Computed values

* Sb₁₀Se₃ (space group R3̄m), on the lattice of Sb10Te3: r2SCAN+rVV10 (remark: doubtful: so small a gap may close between the k-points) calculated band-gap energy 0.02 eV
* Al₅Sb₄As (space group I4̄): GW (G₀W₀@PBE) calculated band-gap energy 1.69 eV
* Re₂O₄Cl₅ (space group P1), -0.75% biaxial strain in the (001) plane: HSE06@PBE calculated band-gap energy 2.05 eV
* caesium hexafluorosilicate (space group Fm3̄m): HSE06@PBE calculated band-gap energy 9.49 eV